Calculations on a single N atom inserted into amorphous W<sub>4</sub>N (mean of the supercells, without zero-point correction) with PBEsol on rescaled r²SCAN geometries (remark: not checked against measurements; the glass itself settled at a site, which makes this unsure; the glass itself settled at a saddle, which makes this unsure; exchange with the host's own atoms wasn't searched, and may be easier; for H in metallic glasses such barriers are mostly above the measured ones; a learned potential made the glass) yield a diffusion activation energy E<sub>D</sub> of 2.11 eV. With PBEsol on rescaled r²SCAN geometries, we obtain for a single N atom inserted into amorphous Ta<sub>50</sub>N<sub>32</sub>O<sub>18</sub> (in one cell, at the highest saddle of the easiest endless path, with nearby atoms Ta 1.98, Ta 2.03, Ta 2.08, Ta 2.13 Å away, without zero-point energy) (remark: not checked against measurements; a most stable site has a host atom moved to another place, and a lower one may have been missed; an unconverged hop may be higher; exchange with the host's own atoms wasn't searched, and may be easier; for H in metallic glasses such barriers are mostly above the measured ones; a learned potential made the glass) a diffusion activation energy E<sub>D</sub> of 2.11 eV. With RPBE on rescaled r²SCAN geometries, we obtain for a single S atom inserted into amorphous WSi<sub>2</sub> (mean of the supercells, without zero-point correction) (remark: not checked against measurements; a most stable site has a host atom moved to another place, and a lower one may have been missed; for H in metallic glasses such barriers are mostly above the measured ones; a learned potential made the glass) a diffusion activation energy E<sub>D</sub> of 3.09 eV. Calculations on an extra F atom in amorphous W2C (in one cell, at the highest saddle of the easiest endless path, with nearby atoms W 2.05, W 2.05, W 2.06 Å away, without zero-point energy) with RPBE on rescaled r²SCAN geometries (remark: not checked against measurements; a most stable site has a host atom moved to another place, and a lower one may have been missed; an unconverged hop may be higher; for H in metallic glasses such barriers are mostly above the measured ones; a learned potential made the glass) yield a diffusion activation energy E<sub>D</sub> of 2.82 eV. Calculations on a single B atom inserted into amorphous W<sub>2</sub>N (in one cell, at the highest saddle of the easiest endless path, with nearby atoms W 1.99, W 2.09, W 2.16, W 2.21 Å away, without zero-point energy) with RPBE on rescaled r²SCAN geometries (remark: not checked against measurements; the glass itself settled at a site, which makes this unsure; a most stable site has a host atom moved to another place, and a lower one may have been missed; for H in metallic glasses such barriers are mostly above the measured ones; a learned potential made the glass) yield a diffusion activation energy E<sub>D</sub> of 3.17 eV. With PBEsol on rescaled r²SCAN geometries, we obtain for a single O atom inserted into amorphous ZrB<sub>2</sub> (mean of the supercells, without zero-point correction) (remark: not checked against measurements; a most stable site has a host atom moved to another place, and a lower one may have been missed; a cell of the glass isn't fully settled; the settled glass's own saddles weren't calculated, which makes the barrier unsure; for H in metallic glasses such barriers are mostly above the measured ones; a learned potential made the glass) a diffusion activation energy E<sub>D</sub> of 2.58 eV. With RPBE on rescaled r²SCAN geometries, we obtain for a single He atom inserted into amorphous Ta<sub>2</sub>N (highest transition state along the easiest infinite diffusion path in a single cell, Ta neighbor distances 1.82/2.05/2.19 Å, no ZPVE) (remark: not checked against measurements; a most stable site has a host atom moved to another place, and a lower one may have been missed; one hop may have a higher saddle; for H in metallic glasses such barriers are mostly above the measured ones; a learned potential made the glass) a diffusion activation energy E<sub>D</sub> of 2.71 eV. Calculations on a single Br atom inserted into amorphous Ti<sub>42</sub>Si<sub>8</sub>N<sub>50</sub> (mean of the supercells, without zero-point correction) with r²SCAN (remark: not checked against measurements; the glass itself settled at a site, which makes this unsure; a most stable site has a host atom moved to another place, and a lower one may have been missed; an unconverged hop may be higher; leaves out a cell with no converged saddle; for H in metallic glasses such barriers are mostly above the measured ones; a learned potential made the glass) yield a diffusion activation energy E<sub>D</sub> of 4.88 eV. Calculations on a single He atom inserted into amorphous Ti<sub>35</sub>Si<sub>22</sub>N<sub>43</sub> (one supercell, rate-limiting saddle of the lowest-barrier percolating path, Ti at 1.93 and 2.21 Å and N at 2.25 Å nearby, without ZPE) with r²SCAN (remark: not checked against measurements; a lowest site has an imaginary mode, so a lower one may exist; for H in metallic glasses such barriers are mostly above the measured ones; a learned potential made the glass) yield a diffusion activation energy E<sub>D</sub> of 2.53 eV. Calculations on an extra Br atom in amorphous W2N (mean over cells, without zero-point energy) with PBEsol on rescaled r²SCAN geometries (remark: not checked against measurements; a site's energy may be too low, if the glass itself settled; the glass itself settled at a saddle, which makes this unsure; a most stable site has a host atom moved to another place, and a lower one may have been missed; an unconverged hop may be higher; leaves out a cell with no converged saddle; for H in metallic glasses such barriers are mostly above the measured ones; a learned potential made the glass) yield a diffusion activation energy E<sub>D</sub> of 4.22 eV. With r²SCAN, we obtain for a single Br atom inserted into amorphous Ti<sub>37</sub>Al<sub>27</sub>C<sub>36</sub> (in one cell, at the highest saddle of the easiest endless path, with nearby atoms Al 2.35, Ti 2.44, Al 2.60, Ti 2.64, Al 2.69 Å away, without zero-point energy) (remark: not checked against measurements; a most stable site has a host atom moved to another place, and a lower one may have been missed; for H in metallic glasses such barriers are mostly above the measured ones; a learned potential made the glass) a diffusion activation energy E<sub>D</sub> of 4.29 eV. Calculations on an extra F atom in amorphous Ti47N33O20 (in one cell, at the highest saddle of the easiest endless path, with nearby atoms Ti 2.01, Ti 2.16, O 2.28, Ti 2.42, Ti 2.47 Å away, without zero-point energy) with r²SCAN (remark: not checked against measurements; the glass itself settled at a saddle, which makes this unsure; a cell of the glass isn't fully settled; the settled glass's own saddles weren't calculated, which makes the barrier unsure; a most stable site has a host atom moved to another place, and a lower one may have been missed; for H in metallic glasses such barriers are mostly above the measured ones; a learned potential made the glass) yield a diffusion activation energy E<sub>D</sub> of 2.58 eV.